Calculated properties

| compound | case | functional | remark | quadrupole coupling C_Q of ¹⁷O [MHz] |
|---|---|---|---|---|
| amorphous InGaZnO4 of low density (5.53 g/cm³) | O atom (bonded to 3 In and 1 Ga; 2.39 Å from the defect) at an O vacancy (charge +2; the missing O was bonded to 3 In and 1 Ga; nearest metals Ga at 2.1 Å, In at 2.3 Å, In at 2.6 Å, In at 2.6 Å and Ga at 3.3 Å) | HSE06 on r2SCAN geometries | such values missed their lab check; a learned potential made the glass; includes a lasting rearrangement of the glass | 1.02 |